Within GFN1-xTB (tight binding), GeC (P63/mmc, #194) (external pressure of 2 GPa) (remark: without LO-TO splitting) is found to have a highest zone-center phonon frequency of 828 cm⁻¹.

rock salt TaC was studied in PBEsol (remark: without LO-TO splitting), where its highest zone-center phonon frequency equals 565 cm⁻¹.

trigonal Te (under uniaxial strain of +2% in the [1-100] direction) was studied in LDA, where its energy relative to the unstrained cell equals 1.265 meV/atom and its uniaxial stress, positive in tension equals 0.635 GPa.

CuZn2GaS4 (I-42m) was studied in HSE06+D3(BJ), where its theoretical smallest direct gap equals 2.674 eV.

HfNCl (R-3m) (+2.4% biaxial strain in the (0001) plane, other dimensions held) was studied in PBE+D3(BJ), where its lowest optical phonon at the zone centre (negative if imaginary) equals 106.2 cm⁻¹ and its mean electronic relative permittivity equals 4.992.

ErFe6Ge6 (P6/mmm, #191) was studied in PBE, where its lattice constant a equals 5.090 Å and its lattice constant c equals 8.132 Å.

L10 PdZn (P4/mmm) (-1.6% uniaxial strain along [001]) was studied in PBEsol, where its density of states within about 0.2 eV of the Fermi level equals 0.216 states/eV per atom, its mean Fermi velocity equals 11.17 10⁵ m/s, its energy relative to the unstrained cell equals 0.916 meV/atom and its uniaxial stress, positive in tension equals -1.189 GPa.

Within revPBE, NaAs (P4/mmm, #123) is found to have a volume of 22 Å³ per atom.